DFT results

We ran r2SCAN+rVV10 on a shorted metal/Al0.75Y0.25N/metal structure ((0001)-oriented wurtzite film, Co(0001) electrodes) (8 cation planes thick, ordered alloy with zigzag chains of the rarer cation, hcp Co strained to fit the film, abrupt single-domain model, at the interface that the polarization points away from) (remark: not checked against measurements) and found that its interplanar distance from the film's interfacial cation layer to the nearest electrode plane is 2.43 Å, its intralayer buckling of the electrode's 1st layer is 0.24 Å, its σ_Bader (electrode half next to the interface) is 2.83 e/nm², its mean magnetic moment in the electrode's first plane is 1.86 μB, its average atoms-in-molecules (AIM) charge q(N) of the film's outermost nitrogen is -2.01 e and its largest outward offset of the film's N from its terminal cation layer is 0.84 Å.

When a P4mm KNbO3(001) ferroelectric capacitor with NbO2-terminated SrNbO3(001) top and bottom electrodes in short circuit (17 cation planes thick, ending in KO, cubic perovskite SrNbO3 strained to fit the film, started as one domain, polarity named as it started, at the interface that the polarization points toward) is calculated with r2SCAN+rVV10 (remark: not checked against measurements; the film split into two opposed domains, so its polarization and field are only means), the interplanar distance from the film's interfacial cation layer to the nearest electrode plane is 2.20 Å, the intralayer buckling of the electrode's 1st layer is 0.24 Å, the σ_Bader (electrode half next to the interface) is 2.52 e/nm², the average atoms-in-molecules (AIM) charge q(O) of the film's outermost oxygen is -1.20 e and the largest outward offset of the film's O from its terminal cation layer is 0.19 Å.

When a shorted capacitor of polar (Pca21) Hf0.5Zr0.5O2 (001) on Ti-ended TiN(111) and under Pd(111) (8 cation planes thick, ordered alloy, rock-salt TiN and fcc Pd strained to fit the film, abrupt single-domain model, polarization counted from cubic fluorite, polarized away from the top interface, at the interface that the polarization points toward) is calculated with r2SCAN+rVV10 (remark: not checked against measurements; the top electrode is strained by up to 5.4%; the film became distorted at an interface; the film reconstructed here), the interplanar distance from the film's interfacial cation layer to the nearest electrode plane is 2.66 Å, the intralayer buckling of the electrode's 1st layer is 0.17 Å, the σ_Bader (electrode half next to the interface) is 5.94 e/nm², the average atoms-in-molecules (AIM) charge q(O) of the film's outermost oxygen is -1.42 e and the largest outward offset of the film's O from its terminal cation layer is 1.57 Å.

We ran r2SCAN+rVV10 on a short-circuited W(110)/wurtzite Al0.67Sc0.33N(0001)/W(110) capacitor (8 cation planes thick, ordered alloy with zigzag chains of the rarer cation, bcc W strained to fit the film, abrupt single-domain model, with 2/3 N added for each outermost cation at its top interface, polarized away from the top interface, at the interface that the polarization points toward) (remark: not checked against measurements; an electrode reconstructed) and found that its interplanar distance from the film's interfacial cation layer to the nearest electrode plane is 2.61 Å, its intralayer buckling of the electrode's 1st layer is 0.36 Å, its σ_Bader (electrode half next to the interface) is -3.58 e/nm², its average atoms-in-molecules (AIM) charge q(N) of the film's outermost nitrogen is -2.21 e and its largest outward offset of the film's N from its terminal cation layer is -0.27 Å.

We ran r2SCAN+rVV10 on ferroelectric orthorhombic (Pca2_1) Hf0.5Zr0.5O2(001) sandwiched between short-circuited Nb(001) electrodes (8 cation planes thick, ordered alloy, bcc Nb strained to fit the film, abrupt single-domain model, polarization counted from cubic fluorite, at the interface that the polarization points toward) (remark: not checked against measurements) and found that its interplanar distance from the film's interfacial cation layer to the nearest electrode plane is 2.36 Å, its intralayer buckling of the electrode's 1st layer is 0.14 Å, its σ_Bader (electrode half next to the interface) is 2.23 e/nm², its average atoms-in-molecules (AIM) charge q(O) of the film's outermost oxygen is -1.35 e and its largest outward offset of the film's O from its terminal cation layer is 0.91 Å.

We ran r2SCAN+rVV10 on a shorted capacitor of tetragonal (P4mm) PbZr0.5Ti0.5O3 (001) between Rh-ended RhAl(001) electrodes (16 cation planes thick, ending in (Zr,Ti)O2 below and PbO above, ordered alloy, CsCl-type RhAl strained to fit the film, abrupt single-domain model, polarized toward the top interface, at the interface that the polarization points toward) (remark: not checked against measurements; the electrode is strained by up to 5.2%) and found that its interplanar distance from the film's interfacial cation layer to the nearest electrode plane is 2.59 Å, its intralayer buckling of the electrode's 1st layer is 0.06 Å, its σ_Bader (electrode half next to the interface) is -1.67 e/nm², its average atoms-in-molecules (AIM) charge q(O) of the film's outermost oxygen is -1.21 e and its largest outward offset of the film's O from its terminal cation layer is -0.35 Å.

We ran r2SCAN+rVV10 on the Ag(001)/BaTiO3(001)/SrRuO3(001) capacitor, listed top to bottom, with SrO-ended SrRuO3 and tetragonal P4mm BaTiO3, in short circuit (17 cation planes thick, ending in TiO2, cubic perovskite SrRuO3 and fcc Ag strained to fit the film, abrupt single-domain model, polarized away from the top interface, at the interface that the polarization points away from) (remark: not checked against measurements) and found that its interplanar distance from the film's interfacial cation layer to the nearest electrode plane is 2.51 Å, its intralayer buckling of the electrode's 1st layer is 0.00 Å, its σ_Bader (electrode half next to the interface) is 1.30 e/nm², its average atoms-in-molecules (AIM) charge q(O) of the film's outermost oxygen is -1.23 e and its largest outward offset of the film's O from its terminal cation layer is 0.17 Å.

When a ferroelectric o-phase (Pca21) Hf0.5Zr0.5O2 (001) layer between two grounded Ni (111) contacts (8-cation-plane ordered-alloy film, fcc Ni electrodes strained to the film's in-plane lattice, abrupt monodomain model, P referenced to cubic fluorite, interface at the tail of P) is calculated with r2SCAN+rVV10 (remark: not checked against measurements), the interplanar distance from the film's interfacial cation layer to the nearest electrode plane is 2.74 Å, the intralayer buckling of the electrode's 1st layer is 0.26 Å, the σ_Bader (electrode half next to the interface) is 2.36 e/nm², the mean magnetic moment in the electrode's first plane is 0.80 μB, the average atoms-in-molecules (AIM) charge q(O) of the film's outermost oxygen is -1.22 e and the largest outward offset of the film's O from its terminal cation layer is 1.57 Å.

We ran r2SCAN+rVV10 on a ferroelectric o-phase (Pca21) Hf0.5Zr0.5O2 (001) layer between two grounded Mo (110) contacts (8 cation planes thick, ordered alloy, bcc Mo strained to fit the film, abrupt single-domain model, polarization counted from cubic fluorite, with Nb in place of the metal of the electrode's first plane at its top interface, polarized toward the top interface, at the interface that the polarization points toward) (remark: not checked against measurements; the film reconstructed here) and found that its interplanar distance from the film's interfacial cation layer to the nearest electrode plane is 2.66 Å, its intralayer buckling of the electrode's 1st layer is 0.48 Å, its σ_Bader (electrode half next to the interface) is 1.99 e/nm², its average atoms-in-molecules (AIM) charge q(O) of the film's outermost oxygen is -1.34 e and its largest outward offset of the film's O from its terminal cation layer is 1.27 Å.

We ran r2SCAN+rVV10 on ferroelectric t-PbZr0.5Ti0.5O3(001) (P4mm) between (001)-oriented chromium plates with no voltage across them (16 cation planes thick, ending in (Zr,Ti)O2 below and PbO above, ordered alloy, bcc Cr strained to fit the film, abrupt single-domain model, polarized toward the top interface, at the interface that the polarization points away from) (remark: not checked against measurements) and found that its interplanar distance from the film's interfacial cation layer to the nearest electrode plane is 2.26 Å, its intralayer buckling of the electrode's 1st layer is 0.02 Å, its σ_Bader (electrode half next to the interface) is 3.68 e/nm², its average atoms-in-molecules (AIM) charge q(O) of the film's outermost oxygen is -1.26 e and its largest outward offset of the film's O from its terminal cation layer is 0.39 Å.

We ran r2SCAN+rVV10 on a zero-bias junction of w-Ga0.67Sc0.33N(0001) with Al-terminated RhAl(001) on both sides (8 cation planes thick, ordered alloy with zigzag chains of the rarer cation, CsCl-type RhAl strained to fit the film, abrupt single-domain model, at the interface that the polarization points away from) (remark: not checked against measurements) and found that its interplanar distance from the film's interfacial cation layer to the nearest electrode plane is 2.54 Å, its intralayer buckling of the electrode's 1st layer is 0.45 Å, its σ_Bader (electrode half next to the interface) is 6.95 e/nm², its average atoms-in-molecules (AIM) charge q(N) of the film's outermost nitrogen is -1.88 e and its largest outward offset of the film's N from its terminal cation layer is 0.76 Å.

When ferroelectric orthorhombic (Pca2_1) Hf0.5Zr0.5O2(111) sandwiched between short-circuited Pt(111) electrodes (6 cation planes thick, ordered alloy, fcc Pt strained to fit the film, abrupt single-domain model, polarization counted from cubic fluorite, with Ta in place of all the outermost cations and 1/2 O added for each outermost cation at its top interface, polarized away from the top interface, at the interface that the polarization points away from) is calculated with r2SCAN+rVV10 (remark: not checked against measurements; an electrode reconstructed; the film reconstructed here), the interplanar distance from the film's interfacial cation layer to the nearest electrode plane is 3.75 Å, the intralayer buckling of the electrode's 1st layer is 0.16 Å, the σ_Bader (electrode half next to the interface) is 1.35 e/nm², the average atoms-in-molecules (AIM) charge q(O) of the film's outermost oxygen is -1.11 e and the largest outward offset of the film's O from its terminal cation layer is 1.86 Å.

We ran r2SCAN+rVV10 on a short-circuited Au(111)/wurtzite Zn0.67Mg0.33O(0001)/Au(111) capacitor (8-cation-plane film with zigzag chains of the minority cation, fcc Au strained to the film lattice, abrupt single-domain model, at the interface P points to) (remark: not checked against measurements; an electrode reconstructed) and found that its interplanar distance from the film's interfacial cation layer to the nearest electrode plane is 2.43 Å, its intralayer buckling of the electrode's 1st layer is 0.23 Å, its σ_Bader (electrode half next to the interface) is -2.87 e/nm², its average atoms-in-molecules (AIM) charge q(O) of the film's outermost oxygen is -1.39 e and its largest outward offset of the film's O from its terminal cation layer is -0.64 Å.

We ran r2SCAN+rVV10 on the Pt(001)/BaTiO3(001)/SrRuO3(001) capacitor, listed top to bottom, with SrO-ended SrRuO3 and tetragonal P4mm BaTiO3, in short circuit (17 cation planes thick, ending in TiO2, cubic perovskite SrRuO3 and fcc Pt strained to fit the film, abrupt single-domain model, polarized away from the top interface, reached by spontaneous reversal from the opposite polarity, at the interface that the polarization points away from) (remark: not checked against measurements) and found that its interplanar distance from the film's interfacial cation layer to the nearest electrode plane is 2.15 Å, its intralayer buckling of the electrode's 1st layer is 0.00 Å, its σ_Bader (electrode half next to the interface) is 0.40 e/nm², its average atoms-in-molecules (AIM) charge q(O) of the film's outermost oxygen is -1.14 e and its largest outward offset of the film's O from its terminal cation layer is 0.04 Å.

When a ferroelectric o-phase (Pca21) Hf0.5Zr0.5O2 (001) layer between two grounded Ti-terminated TiN (111) contacts (8 cation planes thick, ordered alloy, rock-salt TiN strained to fit the film, single domain, polarization counted from cubic fluorite, with Si in place of all the outermost cations at its top interface, polarized toward the top interface, at the interface that the polarization points toward) is calculated with r2SCAN+rVV10 (remark: not checked against measurements; an interface reacted; the film reconstructed here), the interplanar distance from the film's interfacial cation layer to the nearest electrode plane is 2.26 Å, the intralayer buckling of the electrode's 1st layer is 0.25 Å, the σ_Bader (electrode half next to the interface) is 8.89 e/nm², the average atoms-in-molecules (AIM) charge q(O) of the film's outermost oxygen is -1.45 e and the largest outward offset of the film's O from its terminal cation layer is 1.23 Å.

We ran r2SCAN+rVV10 on a ferroelectric o-phase (Pca21) HfO2 (111) layer between two grounded Ru (0001) contacts (8 cation planes thick, hcp Ru strained to fit the film, abrupt single-domain model, polarization counted from cubic fluorite, at the interface that the polarization points away from) (remark: not checked against measurements) and found that its interplanar distance from the film's interfacial cation layer to the nearest electrode plane is 2.90 Å, its intralayer buckling of the electrode's 1st layer is 0.14 Å, its σ_Bader (electrode half next to the interface) is 1.29 e/nm², its average atoms-in-molecules (AIM) charge q(O) of the film's outermost oxygen is -1.24 e and its largest outward offset of the film's O from its terminal cation layer is 0.98 Å.